Simulation summary

Ga2CuInO4 (#12), neutral V_In, supercell size: 32 atoms
functional: DFT (PBEsol)
density of states within about 0.4 eV of the Fermi energy: 0.122 states/eV per atom

β-InSe, 2D sheet, 1L
functional: rev-vdW-DF2
hole effective mass m_h* harmonically averaged over directions: 3.786 mₑ

In3AlRu4La2B2 (#107)
functional: OFR2
average volume per atom: 18.0 Å^3/atom

FeLa3C3 (#63), (001) facet, 10.9 Å slab
functional: HSE12s
remark: doubtful
electron work function: 3.00 eV

Zr2Al4C5 (#166), P_C (next to 5 Al), P doping level: 20%
functional: hybrid DFT (HSE06)
density of states within about 0.4 eV of the Fermi energy: 0.103 states/eV per atom

Y2Ni2Si (C2/m)
functional: HSE03
density of states within about 0.4 eV of the Fermi energy: 0.512 states/eV per atom

Sn2CdPbSe4 (#10), neutral Cd_Sn (site 2 of 2), 32-atom cell, chemical potentials of the pure elements
functional: PET-OMat-S (machine-learned potential)
defect formation energy: -0.19 eV

MnLa2MgO6 (#148), Ca_Mg, 1 out of 4
functional: SOGGA
net spin magnetization integrated over the cell: 12 μ_B
largest atomic spin magnetic moment: 2.676 μ_B

Cu3Ge (#194), Ag_Cu, 1 out of 18
functional: HSEsol
density of states within about 0.4 eV of the Fermi energy: 0.212 states/eV per atom

NpAsTe (#129), (100) facet, 4.1 Å slab
functional: DFT (r2SCAN)
density of states within about 0.2 eV of the Fermi energy: 0.537 states/eV per atom
spin polarization ratio near the Fermi energy: 47.99 %
largest atomic spin magnetic moment: 3.699 μ_B

Zn2HgMgTe3Se (#8)
functional: DFT (r2SCAN)
hole effective mass m_h* harmonically averaged over directions: 0.265 mₑ
MgHgZn2Se4–MgHgZn2Te4 mixing energy (I-42m endmembers as reference): 8.591 meV atom⁻¹

Zn4RhIrSi2, slab model of the (11-20) surface, approximately 8 Å thick, with Ru on the outermost Ir sites
functional: HISS
calculated bandgap energy: 0.00 eV

chalcopyrite AlAgSe2
functional: DFT (PBEsol)
bulk modulus B: 62 GPa

BiSrLi (#129), Cd_Li, 1 out of 8
functional: r²SCAN+SOC
substitution energy: 1.40 eV

Hf8C3N4 (#12)
functional: hybrid DFT (HSE06)
density of states within about 0.4 eV of the Fermi energy: 0.186 states/eV per atom

VS (#187)
functional: PBEsol+SOC
density of states within about 0.2 eV of the Fermi energy: 0.719 states/eV per atom

Co2Ge3O8 (C2/m)
functional: hybrid DFT (HSE06)
lattice parameter along the a axis: 9.841 Å
lattice parameter b: 5.721 Å
length of lattice vector c: 4.899 Å
theoretical density: 5.678 g cm⁻³
average distance from each atom to its closest neighbor: 1.888 Å
angle β between the conventional lattice vectors a and c: 100.5 deg
experiment: Co2Ge3O8 (ordered spinel, P4332): density = 5.51 g/cm³ (X-ray density)

Cd6MgSe3Te4 (#160), In_Cd (site 5 of 6), 1 out of 18
functional: DFT (r2SCAN)
lattice parameter along the a axis: 4.519 Å
length of lattice vector c: 76.97 Å
doped-site bond distance d_avg, averaged over the 4 nearest neighbours: 2.806 Å
atomic volume change ΔΩ/Ω_0: 0.802 %

NbZr3Hf3N8 (#166), Pb_Zr, 1 out of 6
functional: DFT (PBEsol)
lattice parameter along the a axis: 6.359 Å
length of lattice vector c: 15.86 Å
doped-site bond distance d_avg, averaged over the 6 nearest neighbours: 2.449 Å
atomic volume change ΔΩ/Ω_0: 3.231 %

W5Al2C3 (R-3m), Re substituting for W (site 3 of 3), 1 in 20
functional: r²SCAN+rVV10
remark: doubtful: the cells may differ in a second way, such as a distortion that only some of them made, so their differences needn't come from the stated change
density of states within about 0.4 eV of the Fermi energy: 0.549 states/eV per atom

W2Co4SiGe3 (#38)
functional: DFT (PBEsol)
remark: doubtful: the cell and its end members may not have kept one structure
Co2WSi2–Co2WGe2 mixing energy (I4/mmm endmembers as reference): -0.368 meV atom⁻¹

cryolite-type ScNa3F6, (001) facet, 4.1 Å slab
functional: hybrid DFT (HSE06)
VBM depth below vacuum: 8.68 eV

V2Nb3Ta2C7 (R3m)
functional: hybrid DFT (HSE06)
enthalpy of formation: -0.63 eV/atom

Al3Ni2Nb (#123)
functional: DFT (PBEsol)
density of states within about 0.4 eV of the Fermi energy: 0.412 states/eV per atom

MgLaAu2Zn2 (P-3m1), (11-20) surface, 8.9 Å film
functional: DFT (PBEsol)
surface energy γ: 1.11 J/m2

double perovskite NbCrSr2O6
functional: DFT (PBEsol)
remark: not the ground state
Poisson's ratio ν_H in the Hill approximation: 0.256
speed of sound (longitudinal, polycrystalline): 7.506 km/s
v_t (polycrystal): 4.299 km/s
Debye temperature derived from elastic moduli: 620.1 K

Ca5Mg (P-6m2), (11-20) surface, 7.6 Å film
functional: AM05
remark: doubtful: it includes the strain energy of another functional's geometry
surface energy γ: 0.68 J/m2

CuAu3Ba2 (#69), neutral V_Au (site 1 of 2), 36-atom cell, chemical potentials of the pure elements
functional: DFT (r2SCAN)
defect formation energy: 1.36 eV

Hf2Se3 (#15), (010) facet, 22.3 Å slab
functional: v2-sregTM
density of states within about 0.2 eV of the Fermi energy: 0.499 states/eV per atom

TiNb (Pm-3m), (110) surface, 9.1 Å film
functional: DFT-LDA
calculated bandgap energy: 0.00 eV

W4Ni9 (R-3m), (10-11) surface, 11.8 Å film
functional: GAM
remark: doubtful: it includes the strain energy of another functional's geometry
surface energy γ: 2.86 J/m2

GaIn3PAs3 (#1)
functional: DFT (r2SCAN)
calculated bandgap energy: 0.30 eV